With DFT-r2SCAN, we obtain for the C_{i} defect in β-silicon nitride (#176) (defect charge +2, Cs point symmetry) (remark: the structure may be metastable in r2SCAN) a mean separation of the defect's carbon atom from 2 neighbouring nitrogen atoms of 1.393 angstrom and a total spin magnetic moment of 0 μB.